Calculated properties

P_ad on Ir(211) by rev-vdW-DF2 => net Bader charge on the adsorbate 0.11 e, work function change on adsorption (one adsorbate per 1.09 nm²) -0.02 eV, highest harmonic wavenumber of the adsorbate 290 cm-1